We ran vdW-DF3-opt2 on RhZrHf₂ (P4/mmm, tetragonal) and found that its ΔE_f is -0.47 eV atom⁻¹.
We ran DFT-r2SCAN on PdCuAs (P4/nmm, tetragonal) and found that its ΔE_f is -0.14 eV atom⁻¹.
When Cu₂MoTiGe₄ (P4mm, tetragonal) is calculated with DFT-PBEsol, the ΔE_f is -0.26 eV atom⁻¹.
When CeCoIrGe2 (I-4m2) is calculated with DFT-PBEsol, the ΔE_f is -0.65 eV atom⁻¹.